Calculated properties

Q: What does r2SCAN meta-GGA give for Ga$_{2}$B$_{3}$P$_{5}$O$_{20}$ (C2)?
A: The magnetic moment is 0.00 μB per atom.

Task: estimate the DFT (PBE) result for LuPO4 (Cmcm).
Answer: magnetic moment 0.00 μB per atom

Task: estimate the r2SCAN meta-GGA result for SrNpF$_{6}$ (P2$_{1}$/m).
Answer: magnetic moment 0.00 μB per atom

Q: What does r2SCAN+rVV10 give for filled beta-cristobalite-type CsTaN$_{2}$?
A: The magnetic moment is 0.00 μB per atom.

Task: estimate the r2SCAN meta-GGA result for FePtGe (F-43m).
Answer: magnetic moment 1.28 μB per atom

Task: estimate the r2SCAN+rVV10 result for Li$_{2}$DyErSe$_{4}$ (R-3m) (remark: 4f moments left out).
Answer: magnetic moment 0.00 μB per atom

Task: estimate the r2SCAN+rVV10 result for CsZn4As3 (P4/mmm).
Answer: magnetic moment 0.00 μB per atom

Task: estimate the r2SCAN+rVV10 result for RbAlS$_{2}$ (C2/c).
Answer: magnetic moment 0.00 μB per atom

Q: What does r2SCAN meta-GGA give for GdRu$_{2}$P$_{2}$ (I4/mmm)?
A: The magnetic moment is 0.00 μB per atom.

Task: estimate the r2SCAN meta-GGA result for HfIrH (Cmcm).
Answer: magnetic moment 0.00 μB per atom

Q: What does DFT (PBE) give for LaReC (P42/mmc)?
A: The magnetic moment is 0.00 μB per atom.

Task: estimate the r2SCAN+rVV10 result for Sr2GaTaO6 (C2/m).
Answer: magnetic moment 0.00 μB per atom